First-principles data

At the PBEsol level, a (010) slab of NiVTe4 [P21/m, no. 11] (t_film = 5.4 Å) shows a density of states within about 0.2 eV of the Fermi level of 0.420 states/eV per atom.
At the PBE level, a (001) slab of Nb3Mo4 [C2/m, no. 12] (t_film = 14.2 Å) shows a density of states within about 0.2 eV of the Fermi level of 0.793 states/eV per atom.
According to vdW-DF2, a (10-10) slab of HfZr2N3 [P-3m1, no. 164] (t_film = 11.2 Å) has a density of states within about 0.2 eV of the Fermi level of 0.392 states/eV per atom.
According to optB88-vdW, a (001) slab of ScB12 (scandium dodecaboride) [Fm-3m, no. 225] (t_film = 7.4 Å) has a density of states within about 0.2 eV of the Fermi level of 0.242 states/eV per atom.
According to PBEsol, a (100) surface slab of WP (tungsten phosphide) (thickness ~8 Å, Sb replacing the outermost P atoms) has a density of states within about 0.2 eV of the Fermi level of 0.642 states/eV per atom.
According to r2SCAN, a (0001) surface slab of Fe3Co2 (film thickness ~8 Å, {111}-oriented with respect to the parent cubic axes, Pd in place of the outermost Co) has a density of states within about 0.2 eV of the Fermi level of 0.675 states/eV per atom, a spin polarisation near the Fermi level of -55.54 % and a largest spin moment on one atom of 3.141 μB.
At the PBE+D3(BJ) level, a nanosheet of NbW2S3Se3 [Cm, no. 8] (1 ML) shows a density of states within about 0.2 eV of the Fermi level of 0.420 states/eV per atom.
At the PBE level, a (11-20) film of NbN (about 9 Å thick) shows a density of states within about 0.2 eV of the Fermi level of 0.556 states/eV per atom.
At the LDA level, Ta2ZnS4 [P-3m1, no. 164] (remark: doubtful) shows a density of states within about 0.2 eV of the Fermi level of 0.168 states/eV per atom.
At the LDA level, a (111) slab of L12 PtFe3 [Pm-3m, no. 221] (t_film = 6.5 Å) shows a density of states within about 0.2 eV of the Fermi level of 1.410 states/eV per atom, a spin polarisation near the Fermi level of -61.67 % and a largest spin moment on one atom of 2.790 μB.
According to PBE, a (110) slab of EuSrO2 [P4/mmm, no. 123] (t_film = 7.7 Å) has a density of states within about 0.2 eV of the Fermi level of 0.657 states/eV per atom, a spin polarisation near the Fermi level of 82.88 % and a largest spin moment on one atom of 6.622 μB.
At the PBEsol level, the (010) surface of Ir3Rh [C2/m] (4.1 Å film) shows a density of states within about 0.2 eV of the Fermi level of 1.732 states/eV per atom.
According to vdW-DF, a (110) slab of ZrTiN2 [P4/mmm, no. 123] (t_film = 4.4 Å) has a density of states within about 0.2 eV of the Fermi level of 0.516 states/eV per atom.
At the r2SCAN level, the (010) surface of PtPdGeSi [Pmc21] (18.3 Å film) shows a density of states within about 0.2 eV of the Fermi level of 0.325 states/eV per atom.
According to PBE, TiCuAl4 [Amm2] has a density of states within about 0.2 eV of the Fermi level of 0.335 states/eV per atom.
At the LDA level, a (11-20) slab of SiTiN2 [R-3m, no. 166] (t_film = 5.6 Å) shows a density of states within about 0.2 eV of the Fermi level of 0.641 states/eV per atom.